Computed values

Within r²SCAN+rVV10, CuGeAsTe (R3m) is found to have a total magnetic moment per atom of 0.00 μB/atom. Ti2Co4BeSi (I41/amd) was studied in r2SCAN, where its total magnetic moment per atom equals 0.00 μB/atom.